First-principles data

Y2Pt4PbGe in P-3m1, trigonal, (1,1) superlattice by optB88-vdW => density of states within about 0.4 eV of the Fermi level 0.469 states/eV per atom
Sr2InSi in Amm2, orthorhombic by WC => density of states within about 0.4 eV of the Fermi level 0.434 states/eV per atom
NbVCr4 in Pmma, orthorhombic, (2,2) superlattice by r2SCAN => density of states within about 0.4 eV of the Fermi level 1.103 states/eV per atom
ordered In2Se0.5S0.5 in R3m, rhombohedral, (1,1) superlattice by r2SCAN => density of states within about 0.4 eV of the Fermi level 0.300 states/eV per atom
Cu6InSn in P4/nmm, tetragonal, (2,2) superlattice by vdW-DF-C09 => density of states within about 0.4 eV of the Fermi level 0.264 states/eV per atom
Mg4Y6AlZn in P2/c, monoclinic, (2,2) superlattice by PBEsol => density of states within about 0.4 eV of the Fermi level 0.922 states/eV per atom
Ti3Sn in Pm-3n, cubic by LDA => density of states within about 0.4 eV of the Fermi level 1.553 states/eV per atom
Ti4Zn2ON in Amm2, orthorhombic, (1,1) superlattice by LDA => density of states within about 0.4 eV of the Fermi level 0.605 states/eV per atom
Cs2MoI6 in P-3m1, trigonal by r2SCAN => density of states within about 0.4 eV of the Fermi level 0.548 states/eV per atom, spin polarisation near the Fermi level 67.76 %, largest spin moment on one atom 1.962 μB
AuIn4Sb in R-3m by rev-vdW-DF2 => density of states within about 0.4 eV of the Fermi level 0.424 states/eV per atom
TiNb in P-3m1, 2 + 2 superlattice by r2SCAN => density of states within about 0.4 eV of the Fermi level 1.282 states/eV per atom
MgCdScN in P2/c, monoclinic, (2,2) superlattice by HSE06 => density of states within about 0.4 eV of the Fermi level 0.331 states/eV per atom
ZrWSe4 in Cm, monoclinic by rVV10 => density of states within about 0.4 eV of the Fermi level 0.573 states/eV per atom
TiTaCN in C2/m, monoclinic by PBEsol => density of states within about 0.4 eV of the Fermi level 0.362 states/eV per atom
Fe2CuCo2NiCd2 in P-4m2, tetragonal by PBEsol => density of states within about 0.4 eV of the Fermi level 0.719 states/eV per atom, spin polarisation near the Fermi level -49.87 %, largest spin moment on one atom 2.776 μB
HfZrN in P2/m, monoclinic by HSE06 => density of states within about 0.4 eV of the Fermi level 0.501 states/eV per atom
Sc3TiNiPt in P4/mmm, tetragonal, (1,1) superlattice by r2SCAN (remark: doubtful: the cell isn't fully relaxed) => density of states within about 0.4 eV of the Fermi level 0.696 states/eV per atom, largest spin moment on one atom 1.190 μB
W in Im-3m by WC => density of states within about 0.4 eV of the Fermi level 0.492 states/eV per atom, shear modulus (Hill average) 159.3 GPa, Young's modulus (Hill average) 412.4 GPa, elastic constant C11 554.1 GPa, elastic constant C12 223.5 GPa, elastic constant C44 155.4 GPa [measured: shear modulus = 158 GPa, Young's modulus = 400 GPa (bcc), C11 = 502 GPa (single crystal, 298 K), C12 = 205 GPa (cubic, single crystal, 298 K, adiabatic), C44 = 151 GPa (bcc, single crystal, 298 K)]
Hf6PtPd in Pm-3 by optB86b-vdW => density of states within about 0.4 eV of the Fermi level 1.080 states/eV per atom
LaCuInGa2 in Imm2, orthorhombic by r2SCAN => density of states within about 0.4 eV of the Fermi level 0.292 states/eV per atom
MnCu4ZnInGa in P4/mmm, tetragonal, (1,1) superlattice by HISS => density of states within about 0.4 eV of the Fermi level 0.199 states/eV per atom, spin polarisation near the Fermi level -7.32 %, largest spin moment on one atom 4.312 μB
MnCrB2 in P2/c, 2 + 2 superlattice by HSE12 => density of states within about 0.4 eV of the Fermi level 0.211 states/eV per atom, spin polarisation near the Fermi level -12.92 %, largest spin moment on one atom 3.064 μB
TaCoMo in Imma, orthorhombic, (1,1) superlattice by HSE06 => density of states within about 0.4 eV of the Fermi level 0.701 states/eV per atom
HfRuSi in P-6m2, hexagonal by r2SCAN+SOC => density of states within about 0.4 eV of the Fermi level 0.615 states/eV per atom